First-principles data

Within r2SCAN meta-GGA, tetragonal Hf$_{5}$NbRh$_{4}$ in P4/mmm is found to have a reflectance (450 nm) of 40 %, a reflectance (550 nm) of 49 %, a reflectance (633 nm) of 59 % and a reflectance (650 nm) of 61 %. Pd4Ge in Cmmm was studied in r2SCAN meta-GGA, where its reflectance (450 nm) equals 52 %, its reflectance (550 nm) equals 54 %, its reflectance (633 nm) equals 56 % and its reflectance (650 nm) equals 56 %.